With SevenNet-0 (machine-learned potential), we obtain for Be₄SO₃ (space group Imma) (remark: doubtful: the cell and its end members may not have kept one structure) a mixing enthalpy with respect to P42/mnm BeO and P42/mnm BeS of 237.2 meV atom⁻¹.